First-principles data

| Compound | Symmetry | Method | Average nearest-neighbor distance around Sr (CN = 7) [angstrom] |
|---|---|---|---|
| ordered Sr0.5Ca1.5Al2O5 | P1, triclinic | hybrid DFT (HSE06) | 2.531 |